When a (101̄1)-oriented surface of Ca₄Zn₂Al intermetallic in R3̄m, no. 166 (8.7 Å thin film) is calculated with r2SCAN meta-GGA, the work function Φ is 2.50 eV.
When the (11-20) surface of Nb4AlGeC2 in P-6m2 (7.9 Å film) is calculated with r2SCAN meta-GGA, the work function Φ is 3.80 eV.
When a (001)-oriented surface of PdNi₂B (palladium nickel boride) in Cmcm, no. 63 (10.0 Å thin film) is calculated with r2SCAN meta-GGA, the work function Φ is 4.10 eV.
We ran DFT (PBEsol) on a thin film exposing the (001) face of Y₅Ir₂ intermetallic (slab thickness of about 7 Å) and found that its work function Φ is 3.22 eV.
When a (110)-oriented surface of MgZrAg intermetallic in P4/nmm, no. 129 (11.6 Å thin film) is calculated with rMS-RPBEl, the work function Φ is 3.79 eV.
When a (110)-oriented surface of V₄WIr₅ intermetallic in P4/mmm, no. 123 (3.9 Å thin film) is calculated with HISS, the work function Φ is 4.75 eV.
When a (11-20) film of Ti2InN (about 9 Å thick (on the ordered crystal's own axes), with Tl for the outermost In) is calculated with MS1, the work function Φ is 3.60 eV.
When the (100) surface of Zr4TiIn3 in I4/mmm (10.8 Å film) is calculated with vdW-DF3-opt2, the work function Φ is 4.05 eV.
When a (100)-oriented surface of Ba₂Cu₄Zn₅ intermetallic in C2/m, no. 12 (15.3 Å thin film) is calculated with HSE06 hybrid DFT, the work function Φ is 2.34 eV.
We ran DFT (PBEsol) on a thin film exposing the (001) face of Ni₄Al intermetallic (t ≈ 7 Å, outermost Al atoms replaced with In) and found that its work function Φ is 4.77 eV.
We ran DFT-LDA on an atomically thin sheet of Sb1 Te2 Ti2 in R3̄m, no. 166 (1-layer-thick film) and found that its work function Φ is 4.98 eV.
We ran r2SCAN meta-GGA on the (110) surface of FeCoPd4 in P4/mmm (7.6 Å film) and found that its work function Φ is 4.73 eV.
We ran r2SCAN meta-GGA on the (111) surface of Ti6In2O in Fm-3m (19.1 Å film) and found that its work function Φ is 4.41 eV.
When a (110)-oriented surface of Co₄ZnGa₃ intermetallic in P4/mmm, no. 123 (8.0 Å thin film) is calculated with DFT (PBEsol), the work function Φ is 4.89 eV.
We ran DFT (PBEsol) on a thin film exposing the (001) face of Pd₄Au₃ intermetallic (approximately 10 Å thick, {110} in cubic notation, with nickel replacing the outermost palladium) and found that its work function Φ is 4.47 eV.
We ran HSEsol on a thin film exposing the (101̄0) face of Mg₂Ir₃Sb (magnesium iridium antimonide) (thickness t ≈ 8 Å (ordered-cell indices), Cd substitution at the outermost Mg sites) and found that its work function Φ is 4.67 eV.